Calculated properties

K2NaCrF6 (Fm-3m)
functional: r2SCAN+rVV10
highest spin magnetic moment among all atomic sites: 2.533 μ_B